Calculations on Hf$_{6}$Mo$_{3}$Tl$_{2}$In in #65 with r2SCAN yield a mean nearest-neighbour (NN) distance of thallium for a coordination number of 14 of 3.228 Å.